First-principles data

r2SCAN predicts that CaPt5Sb (No. 148) has an average Bader volume per Ca atom of 12.7 Å3, an average Bader volume per Pt atom of 19.5 Å3 and an average Bader volume per Sb atom of 17.9 Å3.

r2SCAN gives RhPt3Ga (No. 63) an average Bader volume per Rh atom of 14.2 Å3, an average Bader volume per Pt atom of 16.4 Å3 and an average Bader volume per Ga atom of 10.3 Å3.

r2SCAN gives Rh2Ir (No. 71) an average Bader volume per Rh atom of 13.3 Å3 and an average Bader volume per Ir atom of 15.0 Å3.

r2SCAN gives Ca5AgIn4 (P4/mmm) an average Bader volume per Ca atom of 15.5 Å3, an average Bader volume per Ag atom of 36.7 Å3 and an average Bader volume per In atom of 40.6 Å3.

r²SCAN+U predicts that FeTiAsO6 (P-31c) has an average Bader volume per Fe atom of 8.0 Å3, an average Bader volume per Ti atom of 6.7 Å3, an average Bader volume per As atom of 5.8 Å3 and an average Bader volume per O atom of 11.7 Å3.

r2SCAN predicts that VRe2Se4 (No. 1) has an average Bader volume per V atom of 9.4 Å3, an average Bader volume per Re atom of 15.0 Å3 and an average Bader volume per Se atom of 27.3 Å3.

r2SCAN predicts that Ag3AuIn (No. 62) has an average Bader volume per Ag atom of 17.4 Å3, an average Bader volume per Au atom of 20.8 Å3 and an average Bader volume per In atom of 18.4 Å3.

r2SCAN predicts that Hf3InC2 (No. 194) has an average Bader volume per Hf atom of 13.1 Å3, an average Bader volume per In atom of 27.8 Å3 and an average Bader volume per C atom of 14.1 Å3.